Computed values

With transition-state theory on r2SCAN+rVV10 with PBEsol's prefactor, we obtain for a single W adatom at a close-packed step of Ta(110) (remark: this method missed its lab check on barriers; the program warned about an electronic state; the slab's magnetism may be an artefact) an interlayer mass-transport rate per path, hopping mechanism, downward, at 25 °C of 4.7e-30 s⁻¹, an interlayer mass-transport rate per path, hopping mechanism, downward, at 100 °C of 1.1e-21 s⁻¹, an interlayer mass-transport rate per path, hopping mechanism, downward, at 250 °C of 4e-12 s⁻¹ and an interlayer mass-transport rate per path, hopping mechanism, downward, at 400 °C of 7.9e-07 s⁻¹.

Calculations on a single Cu adatom at an A step (with a square microfacet) of Au(111) with transition-state theory on r2SCAN+rVV10 (remark: this method missed its lab check on barriers) yield an interlayer mass-transport rate per path, hopping mechanism, downward, at 25 °C of 320000 s⁻¹, an interlayer mass-transport rate per path, hopping mechanism, downward, at 100 °C of 7.8e+06 s⁻¹, an interlayer mass-transport rate per path, hopping mechanism, downward, at 250 °C of 3e+08 s⁻¹ and an interlayer mass-transport rate per path, hopping mechanism, downward, at 400 °C of 2.3e+09 s⁻¹.

Calculations on a single Zr adatom at a B step (with a triangular microfacet) of Al(111) with transition-state theory on r2SCAN+rVV10 (remark: this method missed its lab check on barriers; the adatom is metastable, as it's lower once it enters or rearranges the surface) yield an interlayer mass-transport rate per path, hopping mechanism, downward, at 25 °C of 3.4e-05 s⁻¹, an interlayer mass-transport rate per path, hopping mechanism, downward, at 100 °C of 0.081 s⁻¹, an interlayer mass-transport rate per path, hopping mechanism, downward, at 250 °C of 560 s⁻¹ and an interlayer mass-transport rate per path, hopping mechanism, downward, at 400 °C of 75000 s⁻¹.

Calculations on a single Fe adatom at a B step (with a triangular microfacet) of Pd(111) with transition-state theory on RPBE with PBEsol's prefactor (remark: the same calculation in r2SCAN+rVV10 missed its lab check on barriers; the adatom is metastable, as it's lower once it enters or rearranges the surface; the slab's magnetism may be an artefact) yield an interlayer mass-transport rate per path, hopping mechanism, downward, at 25 °C of 3.6 s⁻¹, an interlayer mass-transport rate per path, hopping mechanism, downward, at 100 °C of 910 s⁻¹, an interlayer mass-transport rate per path, hopping mechanism, downward, at 250 °C of 490000 s⁻¹ and an interlayer mass-transport rate per path, hopping mechanism, downward, at 400 °C of 1.6e+07 s⁻¹.